Calculated properties

Ba6SnNb4O18 (R-3m), (10-17) surface, ending in half a plane of O over NbO2, 2 O and Nb, from the bulk band edges by hybrid DFT (HSE06) → valence band maximum below the vacuum level 6.4 eV
AlCuTeO₆ (#102), (101) surface plane, terminated by O over Al, from the bulk band edges by DFT (r2SCAN) → valence band maximum below the vacuum level 7.3 eV
Rb2PbCr2O8 (R-3m), (01-12) surface, ending in Rb over O and O, from the bulk band edges by hybrid DFT (HSE06) → valence band maximum below the vacuum level 5.9 eV
wurtzite magnesium telluride (#186), (101̄0) surface plane, terminated by MgTe over MgTe, from the bulk band edges by hybrid DFT (HSE06) → valence band maximum below the vacuum level 6.4 eV